Task: estimate the HSE06 result for the (V_{Ga} + V_{P}) complex in GaP (charge +2, spin 1, about Cs symmetry, nucleus: P with 4 Ga at 2.36 to 2.37 Å, 3.87 Å from the atom with the most spin) (remark: the isotropic part lacks core polarization).
Answer: ³¹P principal hyperfine coupling constant (smallest in magnitude) 7.88 MHz, ³¹P principal hyperfine coupling constant (intermediate in magnitude) 8.25 MHz and ³¹P HFC Azz (principal value of largest magnitude) 30.8 MHz